Simulation summary

lithium aluminum disulfide (No. 156) (-1.5% (0001) biaxial strain) was studied in DFT-PBEsol, where its wavenumber of the lowest-lying optical phonon at the Brillouin zone centre (negative if imaginary) equals 71.92 cm-1.

ZrFeAuIn (No. 99) was studied in PET-OMat-S (machine-learned potential), where its wavenumber of the lowest-lying optical phonon at the Brillouin zone centre (negative if imaginary) equals 75.06 cm-1.

Bi₂ScAlO₆ (No. 187) was studied in SevenNet-0 (machine-learned potential), where its wavenumber of the lowest-lying optical phonon at the Brillouin zone centre (negative if imaginary) equals 51.11 cm-1.

Within PET-MAD-S 1.6 (machine-learned potential), Lu₂AgTl (No. 225) is found to have a wavenumber of the lowest-lying optical phonon at the Brillouin zone centre (negative if imaginary) of 73.43 cm-1.